DFT results

HSE06 hybrid DFT predicts that SiTeCl [C2/m] has a calculated band gap of 2.2 eV.